Formula & Case & Theory & Remark & Result \\
\hline
noncentrosymmetric orthorhombic Pca2₁ polymorph of HfO2 & (001) film at -1% biaxial strain, uniform polarization reversal with oxygen crossing the cation planes, through Pbcm & HSE06 on r2SCAN+rVV10 geometries & - & computed band gap (at the transition state) 5.87 eV \\
amorphous In-Ga-Zn oxide (In:Ga:Zn = 1:3:2) & Ga atom (bonded to 4 O; 3.18 Å from the defect) at an O vacancy (charge 0; the missing O was bonded to 2 In and 1 Ga; nearest metals In at 1.6 Å, Ga at 1.9 Å, In at 2.0 Å, Ga at 3.2 Å and Ga at 3.2 Å) & HSE06 on r2SCAN geometries & such values missed their lab check; a learned potential made the glass; the sign means little, as η is near 1 & quadrupole coupling C_Q of ⁷¹Ga 14.6 MHz \\
splitting of CH3C(O)2CC(C)O* into co-products CH3C(O)O* and CC(C)O* on the (110) face of molybdenum & - & harmonic transition-state theory on rev-vdW-DF2 & this method missed its lab check on barriers & log10 of the forward rate constant in s⁻¹ (200 °C) 7.2; log10 of the forward rate constant in s⁻¹ (300 °C) 8.3; log10 of the forward rate constant in s⁻¹ (400 °C) 9.1; log10 of the backward rate constant in s⁻¹ (300 °C, per site at unit coverages) 6.9 \\
defect-free O site near the all-amorphous interface of Al2O3 on InGaZnO4 & 3.8 Å into the amorphous InGaZnO4 from interface 1, total charge +1, reaction: O-H → H on another O, sought towards the channel's middle & HISS + transition-state theory with a kT/h prefactor & one path at one site in one model; not checked against measurements & log10 of the zero-point-corrected reverse rate per second (at 125 °C) -0.5; log10 of the zero-point-corrected reverse rate per second (at 400 °C) 5.2 \\
amorphous SiO2 with 4.1 OH groups/nm² & C atom (in a molecule with no bond to the surface; bonded to H, N and C; one of 2 alike) of intact adsorbed pyridine, coverage 0.69 per nm² & PBEsol ΔSCF on r2SCAN+rVV10 geometries & not checked against measurements; one small patch, and a learned potential made the glass; the surface is metastable, as it has a lower form & core-level C 1s binding-energy shift (relative to C bonded to H, N and C in gaseous pyridine) -0.10 eV \\
gas-phase dissociative ionization e⁻ + Mo(CO)2(PMe3) → Mo(CO)(PMe3) + CO⁺ + 2 e⁻ & - & r2SCAN-D4//ωB97X-D3(BJ) & not checked against measurements & thermochemical threshold energy at 0 K 16.67 eV \\
SiCl3OC(CH3)(CHC(CH3)(O)) adsorbed on Si-terminated IrSi(011) (axes b < a < c) & - & rev-vdW-DF2 & this method missed its lab check on binding energies; a lower, chelated state may have been missed & harmonic free energy of adsorption at 10 Pa (200 °C) -0.66 eV; harmonic free energy of adsorption at 10 Pa (300 °C) -0.35 eV; harmonic free energy of adsorption at 10 Pa (400 °C) -0.05 eV \\
bare Ru(0001) slab & reaction [C5H14NSi]* + Ru(dmpd)2 → dmpd* + [C5H14NSi]Ru(dmpd)* (Ru(dmpd)2 = bis(2,4-dimethylpentadienyl)ruthenium) at a full inhibitor layer of (dimethylamino)trimethylsilane (bound by SiMe3(NMe2) → SiC5H14N* + ½ H2; 1.9 per nm²), 1.57 nm² cell, gas at 10 Pa & transition-state theory on rev-vdW-DF2//r2SCAN+rVV10 & not checked against measurements; from a constrained structure, not a true saddle; with estimated vibrations & log10 of the rate constant of the reaction from the adsorbed state in s⁻¹ (250 °C) -19.0 \\